At the r2SCAN meta-GGA level, Al substituted for Si at the coincidence interface of tetragonal WSi₂(110) and the Si-terminated 3C-SiC(111) surface (solute at the most compressed of the Si sites, 0.71 nm² of interface per solute, matching 4:9 surface unit cells, rotated 0.2°, SiC at -1.7% and -2.5% strain) (remark: not checked against measurements; an idealized interface, with no sites tried inside the SiC) shows an E_seg vs. substitutional solute in bulk WSi₂ (E_seg < 0: segregation favored) of 0.66 eV.

At the r2SCAN meta-GGA level, Ni replacing W at the (114)[11̄0] STGB in C11b WSi₂ (solute at the most compressed W site of the GB, 1 atom per 0.82 nm²) (remark: not checked against measurements) shows an E_seg vs. substitutional solute in bulk WSi₂ (E_seg < 0: segregation favored) of -0.08 eV.